Ca2CuFeO3S (P4/nmm) | HSE06 hybrid DFT | computed least direct gap 2.55 eV
BaBeS2 (Ama2) | HSE06 hybrid DFT | computed least direct gap 3.91 eV | computed band gap with spin-orbit coupling 3.76 eV